Y3HoN4 in #221 / HSEsol / magnetic moment 0.50 μB per atom
Cd2SeTe in P3m1, (11-20) surface, 4.4 Å film / r2SCAN / mean distance to the nearest neighbour 2.633 Å / distance between the film's outermost nuclei 2.997 Å / shortest distance between two atoms 2.584 Å
Sn3SiC4 in P-43m, neutral Si-on-Sn antisite, 32-atom cell, from the pure elements / PBEsol / formation energy -1.54 eV
W3Ge2Si4 in #12 / PBE / lowest optical phonon at the zone centre (negative if imaginary) 107.3 cm⁻¹